DFT results

Formula & Space group & Case & Theory & Result \\
\hline
rhombohedral Hf$_{2}$Y & R$\bar{3}$m, rhombohedral & with the lattice vectors of Lu$_{2}$Y & GGA-PBE & near-Fermi-level density of states (DOS, window half-width ≈ 0.2 eV) 1.230 states/eV per atom; Fermi velocity averaged over the Fermi surface 2.537 10⁵ m/s \\
MoHf2CN2 & P3m1 & biaxial ε∥ = -1.5%, (0001) plane & GGA-PBE & theoretical band gap 0.00 eV \\